Simulation summary

r2SCAN+D3(BJ)-ATM gives cubic aluminum tantalate (AlTaO4) (F-43m) (remark: without LO-TO splitting) a highest Γ-point phonon frequency of 1071 cm⁻¹.
DFT (PBEsol) predicts that Ti4Co7Ni (P2/m) (remark: without LO-TO splitting) has a highest Γ-point phonon frequency of 398 cm⁻¹.
PET-MAD-S 1.6 (machine-learned potential) predicts that hexagonal zirconium dialuminide (ZrAl2) (P6/mmm) (-1.5% uniaxial strain along [1-100]) (remark: without LO-TO splitting) has a highest Γ-point phonon frequency of 416 cm⁻¹.
DFT (PBEsol) predicts that MoAl (P63/mmc) (remark: without LO-TO splitting) has a highest Γ-point phonon frequency of 376 cm⁻¹.
rev-vdW-DF2 predicts that PSeCl (R3m) (remark: without LO-TO splitting) has a highest Γ-point phonon frequency of 385 cm⁻¹.
PET-OMat-S (machine-learned potential) gives orthorhombic calcium lanthanum silicide (CaLaSi2) (Amm2) (remark: without LO-TO splitting) a highest Γ-point phonon frequency of 337 cm⁻¹.
r2SCAN+D3(BJ) predicts that trigonal Sn3S2Se4 (P-3m1) (remark: without LO-TO splitting) has a highest Γ-point phonon frequency of 328 cm⁻¹.
hybrid DFT (HSE06) predicts that rhombohedral ordered Mg0.5Zn0.5S0.75Te0.25 (R3m) (-0.75% biaxial strain in the (0001) plane) (remark: without LO-TO splitting) has a highest Γ-point phonon frequency of 398 cm⁻¹.
DFT (PBEsol) gives tetragonal ordered In0.5Al0.5P (I-42d) (-1.5% biaxial strain in the (001) plane) (remark: without LO-TO splitting) a highest Γ-point phonon frequency of 448 cm⁻¹.
DFT (PBEsol) predicts that tetragonal Al2TeSe4 (I4/m) (-2% uniaxial strain along [110]) (remark: without LO-TO splitting) has a highest Γ-point phonon frequency of 402 cm⁻¹.
DFT (PBEsol) gives tetragonal ordered AgCl0.75Br0.25 (I-42m) (-0.75% uniaxial strain along [001]) (remark: without LO-TO splitting) a highest Γ-point phonon frequency of 201 cm⁻¹.
DFT (LDA) gives cubic lithium hexahydridoplatinate(IV) (Li2PtH6) (Fm-3m) (+3.6% biaxial strain in the (001) plane) (remark: without LO-TO splitting) a highest Γ-point phonon frequency of 2134 cm⁻¹.
Stillinger-Weber (force field) gives monoclinic ordered Hg0.5Zn0.5Se (Cm) (at 4 GPa) (remark: without LO-TO splitting) a highest Γ-point phonon frequency of 338 cm⁻¹.
DFT (r2SCAN) predicts that tetragonal Rb2AsOF5 (I4mm) (+1% biaxial strain in the (110) plane, other dimensions held) (remark: without LO-TO splitting) has a highest Γ-point phonon frequency of 872 cm⁻¹.
DFT (PBEsol) predicts that tetragonal Ag3Cu intermetallic (P4/mmm) (remark: without LO-TO splitting) has a highest Γ-point phonon frequency of 200 cm⁻¹.
PET-OMAD-S (machine-learned potential) predicts that tetragonal CaAg5Mg intermetallic (I-4m2) (remark: without LO-TO splitting) has a highest Γ-point phonon frequency of 290 cm⁻¹.